First-principles data

| crystal | space group | system | functional | remark | result |
|---|---|---|---|---|---|
| FrRbSb3 | Fmmm | neutral Rb vacancy, 30-atom cell | r2SCAN+SOC | - | computed maximum bandgap in the neighbourhood of the Fermi energy 0.377 eV; computed gap between the highest occupied and lowest unoccupied levels 0.000 eV |
| Co3Ag4Cu5 | P3m1 | Cd substituting for Cu (site 2 of 5), 20% Cd | TM | doubtful | net spin magnetic moment per cell 5.085 Bohr magnetons |
| orthorhombic Fe1 Mn2 Ni8 Pd1 | Amm2, orthorhombic | neutral nickel-site vacancy (V(Ni)) (site 3 of 5), 24-site supercell | HSE12 | doubtful: the cells may be in different spin or electronic states, so their differences needn't come from the stated change | density of states N(E) averaged over approximately EF ± 0.4 eV 0.202 states/eV per atom; spin polarization near the Fermi level -6.15 %; net spin magnetic moment per cell 36.52 Bohr magnetons; maximum site-projected spin moment 4.165 Bohr magnetons |
| orthorhombic Cr1 Pt2 | Fmmm, orthorhombic | neutral boron in an interstitial position (B(i)), 36-site supercell | r2SCAN | - | largest displacement of a host atom 0.200 angstrom |
| tetragonal Ir5 Ru4(110) surface | I4/mmm, tetragonal | t_film = 11.4 Å | PBEsol | - | density of states N(E) averaged over approximately EF ± 0.2 eV 1.170 states/eV per atom |
| monoclinic Ag2 Hg1 Se2 | C2/m, monoclinic | neutral selenium-site vacancy (V(Se)), 35-atom supercell, referenced to the pure elements | PET-MAD-S 1.6 (machine-learned potential) | - | formation enthalpy 1.7 eV |
| monoclinic Al3 As1 In1 P3(010) surface | Cm, monoclinic | t_film = 6.0 Å | N12-SX | - | VBM depth below vacuum 5.8 eV |
| tetragonal N2 O1 Zr2(100) surface | I4/mmm, tetragonal | t_film = 10.0 Å | LDA | doubtful: it includes the strain energy of another functional's geometry | surface energy γ 1.3 J/m2 |
| Y2Ni4CuP3 | P-4m2 | neutral P vacancy (4-fold site), 40-atom cell, from the pure elements | HSE06 | doubtful: it includes the strain energy of another functional's geometry | formation enthalpy 3.8 eV |
| Mg2CuAs2O8 | P-1 | (001) surface, 6.2 Å film | PBEsol+SOC | - | maximum site-projected spin moment 0.595 Bohr magnetons; maximum absolute local orbital moment 0.094 Bohr magnetons |
| monoclinic pentavanadium octasulfide | C2/m, monoclinic | rhodium atom occupying a sulfur lattice site (Rh(S)) (site 1 of 3), 1 of 16 replaced | r2SCAN | doubtful | net spin magnetic moment per cell 15 Bohr magnetons; maximum site-projected spin moment 1.947 Bohr magnetons |
| monoclinic Ag7 Au1 Cu1 Sn2 | Cm, monoclinic | - | r2SCAN | - | average distance between Au and its 9 nearest neighbours 2.949 angstrom; average distance between Ag and its 9 nearest neighbours 2.914 angstrom |